We ran r²SCAN+rVV10 on rhombohedral Ba3Al3P5 [R-3c] and found that its enthalpy of formation is -1.1 eV atom⁻¹.
We ran r²SCAN on monoclinic Sc4Se3S2 [C2/m] and found that its enthalpy of formation is -2.0 eV atom⁻¹.
We ran r²SCAN+rVV10 on monoclinic silicon arsenide and found that its enthalpy of formation is -0.1 eV atom⁻¹.
We ran r²SCAN on triclinic WO3 [P-1] and found that its enthalpy of formation is -2.3 eV atom⁻¹. In experiments on it, the formation enthalpy is -843 kJ/mol, or -2.18 eV/atom (triclinic).
We ran r²SCAN on a disordered solid solution of AlN1−xAsx (x = 0.067) [P6_3mc] and found that its enthalpy of formation is -1.5 eV atom⁻¹.
We ran r²SCAN on ThCr2Si2-type BaRu2As2 [I4/mmm] and found that its enthalpy of formation is -0.8 eV atom⁻¹.
When a disordered solid solution of Al1−xPtx (x = 0.746) [Fm-3m] is calculated with r²SCAN, the enthalpy of formation is -0.6 eV atom⁻¹.
When a random alloy of Ge0.893Sn0.107S [Pnma] is calculated with r²SCAN+rVV10, the enthalpy of formation is -0.3 eV atom⁻¹.